First-principles data

C3 Ge1 Si1 (Cm, monoclinic) by DFT-PBEsol (remark: doubtful: the cell and its end members may not have kept one structure) → mixing energy relative to Si₂C₃ and Ge₂C₃ in the C2/m structure 4.340 meV atom⁻¹
C6 Ge3 Si1 (Cm, monoclinic) by vdW-DF-cx (remark: doubtful: it includes the strain energy of another functional's geometry) → mixing energy relative to Si₂C₃ and Ge₂C₃ in the C2/m structure 3.464 meV atom⁻¹